Calculated properties

ZnHfZrN3 in R3m by r²SCAN -> enthalpy of formation -1.37 eV atom⁻¹
BaGeSi$_5$N$_8$ in No. 9 by HSE06 -> enthalpy of formation -1.09 eV atom⁻¹